Calculated properties

When La2ScAlO6 (I4/m) (+1.6% biaxial strain in the (001) plane) is calculated with DFT-r2SCAN, the electron band mass is 0.71 m_e.
We ran DFT-PBEsol on elpasolite cesium sodium yttrium fluoride and found that its electron band mass is 0.45 m_e.
We ran DFT-PBEsol on BST 50/50 (I4mm, No. 107) (-1% strain applied along the [100] axis) and found that its electron band mass is 0.57 m_e.
When InGa3Se2S2 (P3m1) is calculated with DFT (LDA), the electron band mass is 0.11 m_e.
When PbGa2O4 (Cc, No. 9) (under biaxial strain of +1.5% in the (001) plane) is calculated with DFT (LDA) (remark: doubtful), the electron band mass is 0.87 m_e.
We ran DFT-PBEsol on clinopyroxene magnesium metagermanate (+1.2% strain applied along the [001] axis) and found that its electron band mass is 0.34 m_e.
We ran rev-vdW-DF2 on GeO (P4/nmm) and found that its electron band mass is 0.34 m_e.
We ran PBE+D3(BJ) on La2GaAlO6 (P4/mcc, No. 124) and found that its electron band mass is 0.61 m_e.
We ran DFT-PBEsol on trilithium tantalate (Pmn2_1, No. 31) (-0.5% strain applied along the [001] axis) and found that its electron band mass is 0.67 m_e.
We ran DFT-PBEsol on Al3As2P (P3m1, No. 156) and found that its electron band mass is 0.32 m_e.
We ran DFT-PBEsol on MgIn2HfO6 (P-3m1, No. 164) (+0.75% strain applied along the [11-20] axis) and found that its electron band mass is 0.30 m_e.
When PbGeSi2O8 (C2, No. 5) is calculated with PW91, the electron band mass is 0.82 m_e.
We ran rSCAN on SiGe (R3m) and found that its electron band mass is 0.26 m_e.
We ran r2SCAN+D3(BJ) on NaCu3O2 (R-3m) (at 2.5 GPa) and found that its electron band mass is 2.43 m_e.
We ran DFT-PBEsol on Mg4Zn4S5Se3 (R3m, No. 160) and found that its electron band mass is 0.18 m_e.
When CaHgAsI (Pmm2, No. 25) is calculated with DFT-PBE, the electron band mass is 0.27 m_e.